First-principles data

the (211) twin boundary in β-Sn
functional: RPBE
remark: not checked against measurements; a lower structure may exist; the work of separation may be too high; the cut leaves faces that lie above the crystal's plain ones; may depend on the cell's size
W_sep: 0.62 J m-2

clean (001)-oriented monoclinic HfO2 surface, Cl atom (in ClMoO2; bonded to Mo, and to Hf of the surface) of reacted MoO2Cl2 (split into ClMoO2 (on Hf and O) and Cl (on Hf)), adsorption density 0.95 nm⁻²
functional: HSE06 ΔSCF on r²SCAN+rVV10 geometries
remark: not checked against measurements; the surface is metastable, as it has a lower form; other products may be lower
Cl 2p3/2 BE shift (reference: Cl attached to Mo in MoO2Cl2 vapor): -2.68 eV

wurtzite ZnO containing 16.7 at.% magnesium relative to total cations, film orientation (0001), 0% biaxial strain, Zn40Mg8O48 simulation cell, one quasi-random structure
functional: DFT-LDA
remark: not checked against measurements
lattice constant a: 3.195 angstrom
c-axis lattice parameter: 5.138 angstrom

wurtzite Al0.67Sc0.33N(0001) film sandwiched between two Al(111) electrodes under short-circuit boundary conditions, 8 cation planes thick, ordered alloy with zigzag chains of the rarer cation, fcc Al strained to fit the film, abrupt single-domain model, with 1/3 N added for each outermost cation at its top interface, polarized toward the top interface
functional: PBEsol on r²SCAN+rVV10 geometries
remark: not checked against measurements; an electrode reconstructed
internal electric field along the film normal (positive along the polarization): 0.0 MV/cm

O vacancy near the interface of a-Al2O3 on In2O3(001) in the bixbyite (Ia-3) structure, 1.2 Å into the amorphous Al2O3 from interface 1, total charge 0, reaction: the O vacancy + H2 → 2 H on its cations
functional: r²SCAN+rVV10
remark: one path at one site in one model; an end point may not be fully relaxed; a lower spin state wasn't relaxed; not checked against measurements
barrier height for the reverse reaction: 1.01 eV

polar o-phase (Pca21) Hf0.5Zr0.5O2 (011) film with 4 layers of metal ions and vacuum on both sides, polar axis along c, alternating Hf and Zr planes, 3 H2O adsorbed on each surface and 1 H⁺ transferred from the positive to the negative surface per 37 Å² cell
functional: HSE06 on r²SCAN+rVV10 geometries
remark: this method missed its lab check; sensitive to the arrangement of H; the k-mesh can miss a band edge
IP (bulk VBM, P⁺ surface): 7.67 eV
IE from the bulk valence band edge (P⁻ face): 6.75 eV

amorphous Al2O3 film surface with an areal OH density of 7.2/nm², reaction SiPh(OMe)3 → SiPh(OMe)2* + OMe* (SiPh(OMe)3 = trimethoxy(phenyl)silane), supercell area of 2.22 nm²
functional: HSE06-D3(BJ)//r²SCAN+rVV10
remark: not checked against measurements; a product has no bond to the surface, and might desorb; one patch of a glass that a learned potential made; the slab has a lower form
reaction energy with the products still adsorbed, referenced to the separated reactants: -1.23 eV

amorphous SiO2 film surface with an areal OH density of 4.1/nm², reaction [C2H3O2]* + Ru(dmpd)2 → dmpd* + [C2H3O2]Ru(dmpd) (Ru(dmpd)2 = bis(2,4-dimethylpentadienyl)ruthenium) at a full inhibitor layer of acetic acid (bound by AcOH + OH* → C2H3O2* + H2O; 3.4 per nm²), A = 1.45 nm², P = 10 Pa
functional: transition-state theory on HSE06-D3(BJ)//r²SCAN+rVV10
remark: not checked against measurements; a higher saddle may lie on the way; from a constrained structure, not a true saddle; one patch of a glass that a learned potential made; the slab has a lower form; with estimated vibrations
decadic logarithm of the rate coefficient in s⁻¹ for reaction out of the adsorbed state at 250 °C: -23.8

α-quartz GeO2 (space group P3121), Zr on Ge's site, with the pure elements as reservoirs
functional: rev-vdW-DF2 with HSE06 band edges
remark: not checked against measurements
formation energy ΔE_f with the Fermi level at the center of the bandgap: -4.60 eV
defect charge state q (E_F at midgap): 0.00 e

AlCl3 adsorbed on bare α-MoO3(010), coverage 0.77 per nm², intact
functional: ωB97M-V//r²SCAN+rVV10
remark: not checked against measurements
E_ads (vs. ½ Al2Cl6): -0.33 eV

a 4-atom Pd cluster on W(110), unreacted with the surface
functional: r²SCAN+rVV10
remark: this method missed its lab check
energy of the heaped or upright form less the flat-lying form: 2.25 eV

SiI2CH3 adsorbed on Si-terminated ZrSi2(021) (axes c < a < b)
functional: rev-vdW-DF2
minimum Si(ads)-Si(surf) bond distance: 2.30 angstrom
nearest-neighbour I_ads–Zr_surf distance: 3.38 angstrom
C–H bond length in the adsorbate: 1.10 angstrom
C–Si bond length in the adsorbate: 1.87 angstrom
longest intra-adsorbate Si-I bond length: 2.56 angstrom

3C-SiC (space group F-43m), Na replacing C, relaxed off-site Na configuration, +3 charge state
functional: r²SCAN + T-matrix
remark: not checked against measurements; the defect's scattering is probably a little low; a weak resonance can come from the cell's size; rough, as an atom is too loosely held to be harmonic
phonon frequency at the scattering resonance: 1.9 THz

Si (space group Fd-3m), substitutional B on the Si site at the Lomer dislocation core, Burgers vector 1/2⟨110⟩, line along ⟨110⟩, glide plane (001), core structure: 5/7 ring, one defect per 15.4 Å of line
functional: HSE06 on r²SCAN geometries
remark: the same calculation in r2SCAN missed its lab check; the crystal between the cell's cores is strongly sheared
binding energy to the dislocation (positive = attractive) at a Fermi level 0.23 eV above the VBM: 0.86 eV
binding energy to the dislocation (positive = attractive) at a Fermi level 0.93 eV above the VBM: 0.86 eV

ZnInGaO4 (space group R3m), Au on In's site
functional: r2SCAN meta-GGA
remark: the spin is unsure
number of unpaired electrons in the +2 charge state: 0.0
number of unpaired electrons in the +1 charge state: 1
number of unpaired electrons in the 0 charge state: 0.0
number of unpaired electrons in the -1 charge state: 1
local magnetic moment on the Au atom in charge state +1, within its PAW sphere: 0.36 μB
local magnetic moment on the Au atom in charge state -1, within its PAW sphere: 0.53 μB

pristine Co(0001), ordered monolayer of the phosphonic acid C8H19O3P (R-PO(OH)2 → RPO3* + H2, R = octyl), molecules packed at 4.76 per nm², 1 to a cell
functional: optB88-vdW on rev-vdW-DF2 geometries
remark: not checked against measurements
monolayer formation energy per molecule from the uncoated substrate and the vapor (negative values favorable): -2.45 eV